Computed values

Crystal, Symmetry, Functional, Result
AcCmV2O8, I-4m2, r2SCAN, hole mass (in the ab plane) 6.9 m_e; hole mass (along c) 4.1 m_e
SrZnIn, P63/mmc, r2SCAN, reflectance (450 nm) 31 %; reflectance (550 nm) 56 %; reflectance (633 nm) 68 %; reflectance (650 nm) 69 %